DFT results

- HfZr in P4/mmm: DFT (r2SCAN) shear modulus 41 GPa, Young's modulus 107 GPa
- cubic W-Al compound WAl in Fd-3m, slab: large: RPBE adsorption energy of CO by RPBE -1.785 eV
- orthorhombic lanthanum platinum silicide LaPtSi2(131) surface in Cmcm: DFT (r2SCAN) work function 3.8 eV
- orthorhombic barium zinc arsenide Ba2ZnAs2 in Ibam: the study of doping limits (r²SCAN+rVV10, against HSE06's band edges) n-type doping limit below the conduction-band bottom 0.187 eV, p-type doping limit above the valence-band top -0.34 eV
- Li2ZrN2 in P-3m1: DFT (r2SCAN) density 4.37 g/cm³, energy above competing phases -114 meV/atom, cohesive energy 5.00 eV/atom
- rhombohedral Al31 As24 Re1 Sb8 in R3m: r²SCAN+rVV10 magnetic moment 0.0 μB/atom
- orthorhombic lead gallium oxide PbGa2O4 in Ama2: DFT (r2SCAN) density 6.43 g/cm³, energy above competing phases 1 meV/atom, cohesive energy 4.68 eV/atom
- tetragonal Ta-Fe compound Ta8Fe in I4/mmm: DFT (r2SCAN) density 16.07 g/cm³, energy above competing phases 51 meV/atom, cohesive energy 7.57 eV/atom, states at Fermi level 1.03 per eV per atom